Calculated properties

crystal; space group; case; theory; remark; result
N₂H₄* dissociation to NH₂NH* and H* on Rh(111) with 1.9 preadsorbed methylcyclopentadienyl groups per nm²; -; slab cell with a surface area of 1.57 nm²; r2SCAN+rVV10//rev-vdW-DF2; "the same calculation in rev-vdW-DF2 missed its lab check on clean surfaces' barriers; the slab's lower magnetic state isn't used; the clean surface's cell may differ in width"; ΔEa,app (covered − clean), with gas-phase reference states 0.32 eV
NiSi; No. 62; isostructural with MnP, axes chosen so that b < a < c, pulled parallel to [100], only the axial stress nonzero; r²SCAN; "this method missed its lab check; not well converged with the k-mesh, so an early peak may not be real"; ideal strength normalized by Young's modulus 0.029
uncovered (110) face of molybdenum; -; band of the Mo-O stretch of O bonded to C and Mo (one mode per cell) at the reacting site after the step W(CO)6 → W(CO)5* + CO*, 1.1 nm² per periodic cell; rev-vdW-DF2; the product may have lower forms; mean internuclear distance r of the bonds taking part in the stretch 2.109 angstrom
CF₂ adsorbed on hydroxylated α-Al₂O₃(11̄02), with 4.1 terminal OH and 4.1 bridging OH per nm²; -; coverage 0.82 per nm², reacted: split into CF (on Al and O) and F (on Al), 1 C-F bond opened; r2SCAN+rVV10; "not checked against measurements; other products may be lower"; reactive adsorption energy relative to the gas-phase molecule (negative = exothermic) -3.89 eV
monoclinic HfO₂; No. 14; Si substituting for Hf next to Si substituting for Hf (SiHf–SiHf), minimum-energy configuration at every charge state; HSE06; not checked against measurements; "Ω_rel for q = +1 with EF at the valence-band maximum -1.7 Å³; relaxation volume of the defect with charge +1, electron chemical potential at the CBM -1.6 Å³"
a shorted capacitor of polar (Pca21) Hf0.5Zr0.5O2 (111) between Rh(111) electrodes; -; 6 cation planes thick, ordered alloy, fcc Rh strained to fit the film, abrupt single-domain model, polarization counted from cubic fluorite, with 1/2 O removed for each outermost cation at its top interface, at the top electrode; PBEsol on r2SCAN+rVV10 geometries; "the same calculation in r2SCAN+rVV10 missed its lab check; includes any change in the interface's bonding"; change in electron Schottky barrier height on polarization reversal (P away from minus toward the electrode) -0.09 eV
(Zn, W) co-doped layered hexagonal GaN with 25% Zn and 8.33% W on the cation sites, layers held flat; -; no applied stress, one SQS realization with cell contents Ga₃₂Zn₁₂W₄N₄₈; r²SCAN; not checked against measurements; "a lattice parameter 3.341 angstrom; lattice constant c 4.774 angstrom"
RhSi; Pnma; Na migration by the interstitial mechanism, axes b < a < c; r²SCAN; -; "net Bader charge of the Na atom in the transition state 0.70 e; magnetic moment of Na at the transition state 0 Bohr magnetons; saddle-point relaxation volume 19.2 Å³; nearest sodium-silicon distance at the transition state 2.34 angstrom; nearest sodium-rhodium distance at the transition state 2.35 angstrom"
a-InGaZnO (In:Ga:Zn = 1:4:1); -; "Ga atom (neighbours O at 1.90, 1.92, 1.97 and 2.07 Å; nearest metal In at 3.11 Å; 1.79 Å from the defect) with the most spin in its sphere at an O vacancy (charge +1; the missing O was bonded to 3 Ga; nearest metals Ga at 1.8 Å, Ga at 2.1 Å, Ga at 3.0 Å, Zn at 3.1 Å and Ga at 3.5 Å)"; LAK on r2SCAN geometries; "a learned potential made the glass; this form is never the stable one in HSE06"; "s-projected atomic spin population (PAW sphere) 0.127 electrons; spin-up minus spin-down p occupancy of the atom's PAW sphere 0.103 electrons; atomic d spin population ρd within the PAW radius 0.004 electrons"
a-InGaZnO (In:Ga:Zn = 10:1:1); -; mean spectrum of 8 random O atoms, defect-free, melt-quenched sample 5, broadened by 1 eV, energy scale aligned to the experimental peak of ZnO; LAK with a full core hole on r2SCAN geometries; "such values missed their lab check; a learned potential made the glass"; "O K-edge XANES onset energy at σ = 0.25 Mb 531.53 eV; intensity-weighted mean energy of the O K-edge absorption (528–548 eV) 538.26 eV; energy of the 1st of 2 peaks in the oxygen K-edge X-ray absorption spectrum 533.5 eV; O K-edge absorption peak energy (2nd of 2 peaks) 537.2 eV"
α-AlF3(01-12) with one added AlF3 unit; -; ligand transfer F* + Zn(acac)2 → acac* + ZnF(acac), which hands acac to the added Al atom (originally bonded to 5 F), 1.92 nm² cell; HSE06-D3(BJ)//r2SCAN+rVV10; not checked against measurements; E(most strongly bound state found) − E(separated reactants) -2.61 eV
N-doped Si₃Ge (P-4m2, 1.56% of Ge sites substituted, 1.9×10²⁰ cm⁻³); -; ordered alloy, periodic neutral dopants, undoped r2SCAN lattice parameters, site sym. m, w/o SOC; LAK on r2SCAN geometries; "not checked against measurements; another form is close in energy, and other methods may prefer it"; "doping-induced shift of the lowest sublevel of the split Ec (minority spin, ↓) -0.057 eV; spectral weight (SW) of the lowest-energy minority-spin level arising from CBM splitting 75 %; shift of the second-lowest minority-spin CBM-derived level upon doping 0.168 eV; CBM spectral weight in the second lowest of its split levels (minority spin) 20 %"
β-Ga₂O₃; -; Al substituting for Ga next to Ca substituting for Ga (AlGa–CaGa), charge +1, spin 1, on the Ga site with 6 O at a mean 2.00 Å and the Ga site with 6 O at a mean 2.00 Å, about C1 symmetry, nucleus: Al with 6 O at 1.88 to 1.96 Å, part of the defect, 5.24 Å from the atom with the most spin; HSE06; the isotropic part lacks core polarization; "smallest-magnitude principal value of the ²⁷Al hyperfine tensor -7.10 MHz; aluminum-27 A-tensor principal value ranked second by magnitude -8.92 MHz; largest-magnitude principal value of the ²⁷Al hyperfine tensor -9.04 MHz"
pristine rutile GeO₂(110); -; reaction Ge(hfac)2* + Hhfac(g) → Ge(hfac)3* + H* (on O) at a top Ge atom (originally bonded to 5 O), 1.43 nm² slab cell; RPBE//r2SCAN+rVV10; "not checked against measurements; a state may be metastable; crowded by its periodic images; sensitive to the slab's thickness"; reaction energy of ligand uptake 0.33 eV
ordered Hf₀.₅Zr₀.₅O₂; No. 7; Fe substituting for Hf (FeHf), polar orthorhombic phase, Hf and Zr in alternate (001) planes, charge +1, spin 5/2, about C1 symmetry, nucleus: Zr with 7 O at 2.03 to 2.25 Å, 3.31 Å from the atom with the most spin; DD-PBE0 on HSE06 geometries; a lower, rearranged state exists; spin density integrated over the atom's Voronoi cell 0.003 electrons
pre-reaction complex of the gas-phase protolysis W(CH₃)₄(OH)₂ + H₂O → W(CH₃)₃(OH)₃ + CH₄; -; multiplicity: singlet; ωB97X-D3(BJ); -; "distance between the H and C atoms that become bonded in the reaction 2.90 angstrom; Mayer bond order for the hydrogen–carbon bond established in the course of the reaction 0.00"
surface reaction Ru(CH₂CHCHCH₂)(CO)₃(ads) + O(ads) → Ru(CH₂CHCHCH)(CO)₃(ads) + OH(ads) on Ru(0001) bearing 10.1 preadsorbed O per nm²; -; slab cell with a surface area of 1.59 nm²; harmonic transition-state theory on rev-vdW-DF2; "this method missed its lab check on clean surfaces' barriers; a ligand is bound by another atom than usual; may be too fast, as any rise to the separated fragments isn't counted"; "log10 of the forward rate constant in site⁻¹ s⁻¹ at 200 °C and unit coverages -0.9; log10 of the forward rate constant in site⁻¹ s⁻¹ at 300 °C and unit coverages 2.1; log10 of the forward rate constant in site⁻¹ s⁻¹ at 400 °C and unit coverages 4.2"
wurtzite GaN; P63mc; B on Ga's site next to Sc on Ga's site, charge 0, Cs symmetry; r²SCAN; -; "average distance between the defect B atom and 3 neighboring N atoms 1.633 angstrom; net μ_spin 0 Bohr magnetons"
Mn at the coincidence interface of Ru(0001) with bcc Ta(110); -; substituting on the most compressed Ru site, one solute atom per 0.76 nm², matched at 6:5 surface cells, rotated by 19.5°, Ta strained by 0.2% and -1.8%; r²SCAN; "not checked against measurements; an idealized interface, with no sites tried inside the Ta"; solute binding energy relative to a substitutional site in bulk Ru, negative if bound -0.03 eV
vitreous SrTiO₃; -; reaction Ti-O + HCl → Ti-Cl + H-O of one molecule with one Ti-O bond, at one 1.8 Å bond of the attacked TiO5 unit, selected for low transition-state energy, the leaving O bound to 2 Ti and 1 Sr at 95° and 143° from the bond; r2SCAN+rVV10; "this method missed its lab check on reaction energies; a learned potential made the glass; other bonds change too; the search is unsure in glasses with a metal; the molecule falls apart with no barrier; the attacked bond doesn't fully break"; "G(products) − G(reactants) at 25 °C with each gas at 1 bar -0.77 eV; G(products) − G(reactants) at 400 °C with each gas at 1 bar -0.17 eV; G(products) − G(reactants) at 900 °C with each gas at 1 bar 0.60 eV"
HfO₂/Si(001) interface with As substituting the Si of a dangling bond backed by two Si and one O; -; 0.5 Å inside the Si from interface 1, where its top (001) surface meets HfO₂; HSE06; "one site in one model; not checked against measurements"; passivation reaction energy (negative if exothermic) exchanging atoms with grey As and Si (Fermi level at mid-gap of Si) -0.15 eV
fluorinated (110) facet of rutile-phase TiO₂ bearing 5.2 terminally bonded and 5.2 bridge-bonded fluorine atoms per nm²; -; etch step *TiF + HF(g) → *TiF-F + H (on 1 O) (HF splitting its H-F bond), 1.15 nm² slab cell; ωB97M-V//r2SCAN+rVV10; "not checked against measurements; sensitive to the slab's thickness; the surface is metastable, as it has a lower form"; "activation barrier relative to the adsorbed state 1.34 eV; TS energy relative to separated reactants 1.08 eV; reverse barrier 0.34 eV; highest overall barrier between any state and a later state on the energy profile 1.34 eV"
a-InGaZnO (In:Ga:Zn = 2:1:2); -; "O atom (of a hydroxyl; neighbours Zn at 1.96 Å (which has 4 O), Zn at 2.01 Å (4 O), In at 2.28 Å (6 O); H at 0.981 Å; 0.98 Å from the defect) at interstitial H (charge +1; as a hydroxyl; nearest metals Zn at 2.5 Å, Zn at 2.5 Å, Ga at 2.5 Å, In at 2.7 Å and In at 3.2 Å)"; LAK on r2SCAN geometries; "such values missed their lab check; a learned potential made the glass"; "nuclear quadrupole coupling constant C_Q of ¹⁷O -5.95 MHz; EFG asymmetry parameter η 0.18"
clean Nb(110) single-crystal surface; -; ordered monolayer of the thiol C4H10S (R-SH → RS* + ½ H2, R = butyl), surface density 3.72 molecules per nm², 2 in each cell; rev-vdW-DF2; "this kind of calculation missed its lab check; such changes were mostly too negative"; work function shift ΔΦ on coating -1.91 eV